DFT results

At the r²SCAN level, In5Sn in C2/m shows a bandwidth of hyperbolic dispersion of 0.00 eV and a mean interband ε″ (800–2500 nm) of 34.
According to r²SCAN, Sr3Rh2Zn4 in C2/m has a bandwidth of hyperbolic dispersion of 0.00 eV and a mean interband ε″ (800–2500 nm) of 24.
According to r²SCAN, SrPdGa<sub>4</sub> in Cmcm has a bandwidth of hyperbolic dispersion of 0.00 eV and a mean interband ε″ (800–2500 nm) of 54.
At the r²SCAN level, Pt<sub>2</sub>ZnAl<sub>2</sub> in P4/mbm shows a bandwidth of hyperbolic dispersion of 0.00 eV and a mean interband ε″ (800–2500 nm) of 36.
At the r²SCAN level, CaPd<sub>3</sub>Cu<sub>2</sub> in P6/mmm shows a bandwidth of hyperbolic dispersion of 0.00 eV and a mean interband ε″ (800–2500 nm) of 29.
According to r2SCAN+rVV10, MgInBi in Pnma has a bandwidth of hyperbolic dispersion of 0.00 eV and a mean interband ε″ (800–2500 nm) of 42.
According to r²SCAN, LaPd6In6 in Immm has a bandwidth of hyperbolic dispersion of 0.00 eV and a mean interband ε″ (800–2500 nm) of 42.
According to r²SCAN, Pt<sub>2</sub>FeAl in Pmmn has a bandwidth of hyperbolic dispersion of 0.00 eV and a mean interband ε″ (800–2500 nm) of 39.
According to r²SCAN, CaMg<sub>2</sub>Au<sub>2</sub>Al<sub>2</sub> in R-3m has a bandwidth of hyperbolic dispersion of 0.00 eV and a mean interband ε″ (800–2500 nm) of 26.
At the r²SCAN level, CaAg<sub>4</sub>Ga<sub>2</sub> in P4<sub>2</sub>/mnm shows a bandwidth of hyperbolic dispersion of 0.00 eV and a mean interband ε″ (800–2500 nm) of 45.
According to r²SCAN, HfPd3In2 in Cmmm has a bandwidth of hyperbolic dispersion of 0.00 eV and a mean interband ε″ (800–2500 nm) of 37.
At the r²SCAN level, ScZr<sub>2</sub>Ni in Cmcm shows a bandwidth of hyperbolic dispersion of 0.00 eV and a mean interband ε″ (800–2500 nm) of 47.
According to r²SCAN, La2Rh3Ge in R-3m has a bandwidth of hyperbolic dispersion of 0.00 eV and a mean interband ε″ (800–2500 nm) of 34.
According to r²SCAN, Y<sub>5</sub>Ni<sub>2</sub>Bi in I4/mcm has a bandwidth of hyperbolic dispersion of 0.00 eV and a mean interband ε″ (800–2500 nm) of 35.
At the r²SCAN level, Ca2MgIn in Cmcm shows a bandwidth of hyperbolic dispersion of 0.00 eV and a mean interband ε″ (800–2500 nm) of 43.
According to r²SCAN, Zn<sub>6</sub>InGa<sub>8</sub> in R-3 has a bandwidth of hyperbolic dispersion of 0.00 eV and a mean interband ε″ (800–2500 nm) of 107.
At the r²SCAN level, ZrTa<sub>2</sub>N in P4/nmm shows a bandwidth of hyperbolic dispersion of 0.00 eV and a mean interband ε″ (800–2500 nm) of 43.
According to r²SCAN, La<sub>3</sub>Mg<sub>7</sub>Ag<sub>4</sub> in C2/m has a bandwidth of hyperbolic dispersion of 0.00 eV and a mean interband ε″ (800–2500 nm) of 47.
At the r²SCAN level, Sr<sub>5</sub>CaMg<sub>6</sub> in Immm shows a bandwidth of hyperbolic dispersion of 0.00 eV and a mean interband ε″ (800–2500 nm) of 15.
According to r²SCAN, NbRh<sub>3</sub>In<sub>2</sub> in P4/mmm has a bandwidth of hyperbolic dispersion of 0.00 eV and a mean interband ε″ (800–2500 nm) of 34.
According to r2SCAN+rVV10, Ba4Zn3 in I4/mmm has a bandwidth of hyperbolic dispersion of 0.00 eV and a mean interband ε″ (800–2500 nm) of 30.
According to r²SCAN, CoAgZn<sub>6</sub> in P4/mmm has a bandwidth of hyperbolic dispersion of 0.00 eV and a mean interband ε″ (800–2500 nm) of 37.
At the r²SCAN level, ScNi<sub>5</sub>Sb in P4/mmm shows a bandwidth of hyperbolic dispersion of 0.00 eV and a mean interband ε″ (800–2500 nm) of 50.
At the r²SCAN level, Y<sub>2</sub>Sc<sub>2</sub>O in P4/mmm shows a bandwidth of hyperbolic dispersion of 0.00 eV and a mean interband ε″ (800–2500 nm) of 27.
According to r2SCAN+rVV10, CaIn<sub>4</sub>SnSe<sub>8</sub> in R3m has a bandwidth of hyperbolic dispersion of 0.00 eV and a mean interband ε″ (800–2500 nm) of 1.6.
According to r²SCAN, AcMg<sub>2</sub>Ag in Cmcm has a bandwidth of hyperbolic dispersion of 0.00 eV and a mean interband ε″ (800–2500 nm) of 41.
At the r²SCAN level, Ca<sub>2</sub>LaAl<sub>6</sub> in P6/mmm shows a bandwidth of hyperbolic dispersion of 0.00 eV and a mean interband ε″ (800–2500 nm) of 23.
According to r²SCAN, Ca2Au3Al4Ge2 in Cmmm has a bandwidth of hyperbolic dispersion of 0.00 eV and a mean interband ε″ (800–2500 nm) of 27.
At the r²SCAN level, LaCu4Al2 in I4/mmm shows a bandwidth of hyperbolic dispersion of 0.00 eV and a mean interband ε″ (800–2500 nm) of 29.
According to r²SCAN, Ni<sub>2</sub>Pt<sub>2</sub>Zn<sub>3</sub> in C2/m has a bandwidth of hyperbolic dispersion of 0.00 eV and a mean interband ε″ (800–2500 nm) of 38.
According to r²SCAN, SrPt<sub>3</sub>P in P4mm has a bandwidth of hyperbolic dispersion of 0.00 eV and a mean interband ε″ (800–2500 nm) of 27.
According to r²SCAN, Mg2IrIn in P63/mmc has a bandwidth of hyperbolic dispersion of 0.00 eV and a mean interband ε″ (800–2500 nm) of 27.